When an O atom (bonded to 3 In and 1 Zn; 2.65 Å from the defect) at interstitial H (charge -1; as H on metal; nearest metals In at 1.9 Å, In at 1.9 Å, Zn at 2.8 Å, Zn at 2.9 Å and In at 3.1 Å) in amorphous ternary oxide containing indium and zinc in a mole ratio of 5 to 1 is calculated with LAK on r²SCAN geometries (remark: such values missed their lab check; a learned potential made the glass; usually not the lowest form at this charge; includes a lasting rearrangement of the glass), the electric quadrupole coupling constant C_Q of the O-17 nucleus is -1.70 MHz. We ran LAK on r²SCAN geometries on an O atom (bonded to 1 In, 2 Ga and 1 Zn; 3.19 Å from the defect) at an O vacancy (charge +2; the missing O was bonded to 2 In and 1 Ga; nearest metals In at 2.2 Å, Ga at 2.5 Å, In at 2.5 Å, Zn at 3.4 Å and In at 3.9 Å) in amorphous In-Ga-Zn oxide (In:Ga:Zn = 1:1:2) (remark: such values missed their lab check; a learned potential made the glass; includes a lasting rearrangement of the glass) and found that its electric quadrupole coupling constant C_Q of the O-17 nucleus is 3.02 MHz. We ran LAK on r²SCAN geometries on an O atom (bonded to 2 In and 1 Zn; to 2 In, 1 Ga and 1 Zn without the defect; 3.53 Å from the defect) at an O vacancy holding two H (charge +2; as one H on metal and a hydroxyl; the missing O was bonded to 2 In and 2 Zn; nearest metals Zn at 1.9 Å, Zn at 2.0 Å, In at 2.3 Å, In at 2.7 Å and Ga at 3.5 Å) in low-density amorphous InGaZnO4 (5.24 g/cm³) (remark: such values missed their lab check; a learned potential made the glass) and found that its electric quadrupole coupling constant C_Q of the O-17 nucleus is 4.42 MHz. We ran r²SCAN on an O atom (bonded to 3 In and 1 Zn; 3.03 Å from the defect) at an O vacancy (charge +2; the missing O was bonded to 2 In and 2 Zn; nearest metals In at 2.0 Å, Zn at 2.4 Å, In at 2.7 Å, Zn at 2.8 Å and In at 3.4 Å) in amorphous In-Ga-Zn-O (In:Ga:Zn = 4:1:1) (remark: such values missed their lab check; a learned potential made the glass; includes a lasting rearrangement of the glass) and found that its electric quadrupole coupling constant C_Q of the O-17 nucleus is 1.74 MHz and its EFG tensor asymmetry is 0.72.